crystal; space group; theory; formation energy [eV/atom]
trigonal Ta2Nb2CN; P-3m1, No. 164; DFT-r2SCAN; -0.83
rhombohedral Li4CaBi2; R-3m, No. 166; DFT-PBEsol; -0.67